{"compound": "CuSn2Te3", "space_group": "Immm", "system": "+1.2% uniaxial strain along [100]", "method": "PBEsol", "density of states within about 0.2 eV of the Fermi level [states/eV per atom]": 0.382, "energy relative to the unstrained cell [meV/atom]": 0.705, "uniaxial stress, positive in tension [GPa]": 0.681}
{"compound": "La-Zn-Al-Ga compound LaZnAl2Ga", "space_group": "#107", "method": "PBEsol", "density of states within about 0.2 eV of the Fermi level [states/eV per atom]": 0.328}
{"compound": "Hf6N6TeS2", "space_group": "#162", "method": "HSE06", "formation energy [eV/atom]": -1.71}
{"compound": "BaCaRuInO6", "space_group": "#216", "method": "MVS", "remark": "not the ground state", "mean electron effective mass [m_e]": 1.62}